Computed values

| formula | symmetry | theory | lattice constant a [Å] | lattice constant b [Å] | lattice constant c [Å] | density [g/cm³] | mean distance to the nearest neighbour [Å] |
|---|---|---|---|---|---|---|---|
| In4PAs3 | Amm2 | r²SCAN | 4.285 | 8.568 | 12.11 | 5.343 | 2.604 |